{"compound": "methyl-terminated amorphous SiO2 with residual OH (2.8 Si-CH3 and 1.4 OH per nm²), a model of SiOCH", "system": "reaction OH* + BuNH2 → C4H10N* + H2O (BuNH2 = butylamine), at a gas pressure of 10 Pa, in a 1.45 nm² simulation cell", "method": "transition-state theory on rev-vdW-DF2//r2SCAN+rVV10", "remark": "this method missed its lab check on sticking probabilities; one patch of a glass that a learned potential made; the slab may have a lower form", "Arrhenius activation energy referenced to the adsorbed state at 250 °C [eV]": 1.44, "decadic logarithm of the rate coefficient in s⁻¹ for reaction out of the adsorbed state at 250 °C": -1.4, "base-10 logarithm of the reverse rate coefficient in s⁻¹ at 250 °C": 4.7, "base-10 logarithm of the reactive sticking coefficient, 250 °C": -10.4}
{"compound": "amorphous InGaZnO4 (a-InGaZnO4)", "system": "O atom (neighbours Zn at 1.95 Å (which has 4 O), Ga at 1.95 Å (5 O), In at 2.15 Å (5 O), Zn at 2.22 Å (4 O); 2.44 Å from the defect) at interstitial H (charge 0; as H on metal; nearest metals Zn at 1.6 Å, In at 2.0 Å, Zn at 2.5 Å, Zn at 2.7 Å and Ga at 3.0 Å)", "method": "r2SCAN", "remark": "a learned potential made the glass; the structure isn't a minimum in HSE06; this form is never the stable one in HSE06", "spin-up minus spin-down s-electron count in the atomic PAW sphere [electrons]": 0.004, "on-site p spin magnetisation within the PAW radius [electrons]": 0.092}
{"compound": "clean m-HfO2(-111)", "system": "O atom (bonded to C, and to Hf of the surface; O-C 1.27 Å, O-surface Hf 2.19 Å) of intact adsorbed Mo(CO)6, adsorbate coverage of 0.76 per nm²", "method": "PBEsol ΔSCF on r2SCAN+rVV10 geometries", "remark": "not checked against measurements", "core-level O 1s binding-energy shift (relative to O bonded to C in gaseous hexacarbonylmolybdenum) [eV]": -3.29}